DFT results

Q: What does PBEsol give for AlVTa2O8 [I-4]?
A: The average volume per atom is 9.8 Å3/atom.

Q: What does HSE06 give for IrPt5 [C2/m] (at 8 GPa)?
A: The average volume per atom is 14.6 Å3/atom.